Calculated properties

Pt [I4/mmm]
functional: r2SCAN
interband imaginary permittivity ε″ at 3 eV: 8.6
interband imaginary permittivity ε″ at 5 eV: 4.8

Sr3LaNb3O12 [R3]
functional: r2SCAN
m_e*: 2.40 m₀

Y8CuZn2 [C2/m]
functional: r2SCAN
G-modulus: 21.7 GPa
Young's modulus: 57.0 GPa
Poisson ratio: 0.31
calculated density: 5.08 g cm⁻³
inverse volume compressibility: 50.4 GPa
universal anisotropy: 2.3

ordered Sr0.5Ca0.5N2 [C2]
functional: HSE06
computed E_g^dir: 0.99 eV

RbBaGaF6 [P-31c]
functional: r2SCAN
principal EFG component V_zz at the F site: 7.82 ×10²¹ V/m²
asymmetry parameter of the electric field gradient at F: 0.22

silver(I) cyanate [P2_1/m]
functional: r2SCAN+rVV10
mean atoms-in-molecules (AIM) charge on Ag: 0.65 e
mean atoms-in-molecules (AIM) charge on C: 2.07 e
mean atoms-in-molecules (AIM) charge on O: -1.26 e
mean atoms-in-molecules (AIM) charge on N: -1.47 e

Ca2ScInO5 [Cmc2_1]
functional: r2SCAN
formation energy: -2.93 eV atom⁻¹

Pd5Au5Zn2 [C2/m]
functional: r2SCAN
formation energy: -0.26 eV atom⁻¹

HgGaCl3 [P2_1]
functional: r2SCAN+rVV10
m_e*: 0.75 m₀

Sc3Cu4Zn2 [C2/m]
functional: r2SCAN
formation energy: -0.25 eV atom⁻¹

Ba2YCr2F11 [P3_2]
functional: r2SCAN+U
stiffness matrix element C15: -0.9 GPa

Na3Ag5F8 [R-3m]
functional: r2SCAN shifted to the HSE06 gap
ordinary index n_o at 589 nm (E ⊥ c): 1.73
refractive index for 589 nm light polarised parallel to the c-axis: 1.72